{"compound": "the gas-phase oxidative addition Ru(tmm)(CO)2 + SiHCl3 → RuH(SiCl3)(tmm)(CO)2", "system": "tmm: trimethylenemethane", "method": "ωB97X-D3(BJ)", "net charge on the Ru atom in reactant 1 by Hirshfeld partitioning [e]": 0.34, "internuclear distance of the reacting Si–H bond in the second reactant [Å]": 1.47, "Mayer bond order of the reacting Si-H bond in the second reactant": 0.94, "Si Hirshfeld charge (reactant 2) [e]": 0.35}